First-principles data

At the PBEsol on HSE06 geometries level, Sr(Zr)-v(O) in monoclinic ZrO2 [P21/c] (charge -1, spin 1/2, on the O site with 3 Zr at a mean 2.09 Å, about C1 symmetry, nucleus: Sr with 6 O at 2.29 to 2.53 Å, part of the defect, 3.78 Å from the atom with the most spin) shows a nuclear quadrupole coupling constant of ⁸⁷Sr of 92.5 MHz and an integrated spin magnetization in the atom's Voronoi volume of 0.143 electrons.
At the PBEsol on HSE06 geometries level, Sr(Hf)-Sr(Hf) in HfO2 [Pca21] (charge 0, spin 1, about C1 symmetry, nucleus: Sr with 8 O at 2.31 to 3.09 Å, part of the defect, 3.35 Å from the atom with the most spin) (remark: the electron may be partly the host's own) shows a nuclear quadrupole coupling constant of ⁸⁷Sr of -54.5 MHz and an integrated spin magnetization in the atom's Voronoi volume of 0.000 electrons.